Simulation summary

formula & space group & system & method & remark & result \\
\hline
surface-hydroxylated m-ZrO$_2$($\bar{1}$11) (4.5 OH_br/nm²) & - & C atom (bonded to 3 H and C; one of 6 alike) of intact adsorbed SiH2(NHtBu)2, coverage 0.75 per nm² & HSE06 ΔSCF on r²SCAN+rVV10 geometries & not checked against measurements; a bond of the surface opens & core-level C 1s binding-energy shift (relative to C bonded to 3 H and C in gaseous SiH2(NHtBu)2) -0.82 eV \\
HfO$_2$ (hafnium oxide) & Pca2$_1$ & $\mathrm{Al_{Hf}}$–$\mathrm{V_{O}}$ center, charge +2, spin 1/2, on the O site with 4 Hf at a mean 2.18 Å, about C1 symmetry, nucleus: Al with 6 O at 1.92 to 1.96 Å, part of the defect, 1.93 Å from the atom with the most spin & DD-PBE0 on HSE06 geometries & the electron may be partly the host's own & e²qQ/h of ²⁷Al 2.88 MHz; Voronoi spin population of the atom -0.009 electrons \\